Cu3Sn [P63/mmc], (0001)-oriented surface by r2SCAN+rVV10 => specific surface energy 1.28 J/m^2
BrI4Pb2Rb [I4/mcm] by G0W0 with the Bethe-Salpeter equation (from r2SCAN) => theoretical Eg^opt (G0W0+BSE) 3.49 eV, lowest zero-momentum exciton energy EX (G0W0/BSE) 3.56 eV, theoretical excitonic binding energy entering the optical bandgap 0.23 eV
Cu3W7Zr2 [P4/mmm] by r²SCAN => magnetic moment 0.00 Bohr magnetons per atom
Cs2Na [P63/mmc] by r2SCAN+rVV10 => volume 90.1 Å3/atom
HfO6TaY [P21/c] by r2SCAN, of the electrons alone, at long wavelengths => birefringence Δn 0.055, RI 2.077
GeO6Sn2 [P21/c] by r²SCAN => volume 11.1 Å3/atom
NbSb [P63/mmc] by r²SCAN => magnetic moment 0.00 Bohr magnetons per atom
AsNbO5 [Pna21] by r²SCAN => volume 15.3 Å3/atom
pyrochlore yttrium dititanate [Fd-3m] by HSE => magnetic moment 0.00 Bohr magnetons per atom
NiRhPt2 [P4/mmm], (100) surface by r²SCAN => specific surface energy 2.17 J/m^2
FeMn2O5 [Cmcm] by r²SCAN => shear modulus G 64 GPa, elastic modulus 172 GPa
GaNaSe2 [I4/mcm], (110)-oriented surface, another cut by r²SCAN (remark: may be polar) => specific surface energy 0.92 J/m^2
GeS2Sc3 [Immm], (105)-oriented surface by r²SCAN => specific surface energy 0.85 J/m^2
AsBiSe3 [R-3] by vdW-DF-cx => magnetic moment 0.00 Bohr magnetons per atom
zirconium monosulfide [C2/m], (010)-oriented surface by r²SCAN => specific surface energy 0.76 J/m^2
Mg2Ni3Pt [R-3m], (10-14) surface by r²SCAN => specific surface energy 1.83 J/m^2
CdF2·2H2O [C2221] by r2SCAN+rVV10 => volume 9.0 Å3/atom
Li2N9Sc3Zr5 [P2/m] by r²SCAN => mass density 5.65 g/cm^3, ΔE vs. competing phases 7 meV/atom, E_coh per atom 6.44 eV/atom, density of states at the Fermi level 0.21 per eV per atom
Ag7Au11In2 [R-3m] by r²SCAN => mass density 14.72 g/cm^3, ΔE vs. competing phases 45 meV/atom, E_coh per atom 3.20 eV/atom, density of states at the Fermi level 0.28 per eV per atom
Ba2La6Ni8SbSn15 [Pmm2] by r²SCAN => ΔHf -0.66 eV/atom
Br4Sb2Se [P1], (-111)-oriented surface by r2SCAN+rVV10 => specific surface energy 0.23 J/m^2
MoSe6W2 [P63/mcm] by r2SCAN+rVV10 => magnetic moment 0.00 Bohr magnetons per atom
Ba2CuN2Ni2 [Cmce] by r²SCAN => volume 19.7 Å3/atom
cubic pyrochlore silver antimonate by r²SCAN => mass density 6.76 g/cm^3, ΔE vs. competing phases -53 meV/atom, E_coh per atom 3.91 eV/atom
Ba10V6O25 [P-6], (10-10) surface by r2SCAN+rVV10 => specific surface energy 0.74 J/m^2
Lu4Pd3 [I4/mmm], (001)-oriented surface by r2SCAN+rVV10 => WF 3.61 eV
K2Li2O4Ti [P21/c], (100)-oriented surface by r²SCAN => valence band maximum below the vacuum level 4.33 eV
HgS4Zn3 [P63mc] by r2SCAN+rVV10 => mass density 5.25 g/cm^3, ΔE vs. competing phases 23 meV/atom, E_coh per atom 3.03 eV/atom
WC-type HfS [P-6m2], (10-11) surface by r2SCAN+rVV10 => specific surface energy 2.03 J/m^2
RhCu3H [P3m1] by DFT-LDA => ΔHf -0.03 eV/atom
C3Ga2Ta4 [P-3m1] by r²SCAN => volume 13.4 Å3/atom
CLaNaO4 [Pnma] by HSE => theoretical Eg 6.16 eV